Computed values

At the PBEsol ΔSCF on r²SCAN+rVV10 geometries level, an N atom (bonded to 2 H and N) of intact adsorbed N2H4 on β-Si₃N₄ (0001) surface without adsorbates (areal coverage of 0.67 per square nanometer) (remark: not checked against measurements; the surface is metastable, as it has a lower form) shows a core-level N 1s binding-energy shift (relative to N bonded to 2 H and N in gaseous N2H4) of 0.30 eV.
At the RPBE ΔSCF on r²SCAN+rVV10 geometries level, an N atom (bonded to 2 C and Sb, and to Cu of the surface; one of 2 alike) of intact adsorbed Sb(NMe2)3 on bare Cu(111) slab (areal coverage of 1.14 per square nanometer) (remark: not checked against measurements) shows a core-level N 1s binding-energy shift (relative to N bonded to 2 C and Sb in gaseous Sb(NMe2)3, after adding the adsorbate-free surface's work function) of -1.13 eV.